compound  symmetry  method  average volume per atom [Å3/atom]
AsBiNi2  P-6m2  DFT (PBEsol)  16
Mg4S3Se2Zn  Cm  DFT (PBEsol)  23
Cs2PbSnI3Cl3  Pmmm  DFT (PBE)  44
NbO4Ti  Cmmm  MACE-MPA-0 (machine-learned potential)  12
Ni3Pd  Pmmm  MACE-MPA-0 (machine-learned potential)  12
Hf3S4Te4Zr  Cm  PBE+D3(BJ)  26
Co8FeS5Se3  I4mm  PET-OMat-S (machine-learned potential)  15
SSeZn2  Pmc21  DFT (PBE)  22